Simulation summary

Compound, Symmetry, Case, Method, Remark, Isotropic HFCC of magnesium-25 [MHz], b(²⁵Mg) = (A∥ − a)/2 [MHz]
alpha-Al2O3, -, "complex formed by N replacing O and Mg replacing Al, charge +1, spin 1/2, about C1 symmetry, nucleus: Mg with 5 O at 1.85 to 2.22 Å and 1 N at 2.15 Å, part of the defect, 2.15 Å from the atom with the most spin", DD-PBE0 on HSE06 geometries, the isotropic part lacks core polarization, 2.78, -0.50
MgO, No. 225, "Ag replacing Mg, charge 0, spin 1/2, about D4h symmetry, nucleus: Mg with 6 O at 1.99 to 2.12 Å, 4.25 Å from the atom with the most spin, mean of 4 alike", DD-PBE0 on HSE06 geometries, the isotropic part lacks core polarization, -0.66, -0.17
rutile (TiO2), -, "complex formed by Mg replacing Ti and Mg replacing Ti, charge -1, spin 1/2, about C1 symmetry, nucleus: Mg with 6 O at 1.98 to 2.25 Å, part of the defect, 2.96 Å from the atom with the most spin", DD-PBE0 on HSE06 geometries, this charge is never the stable one; the isotropic part lacks core polarization, -0.70, -0.52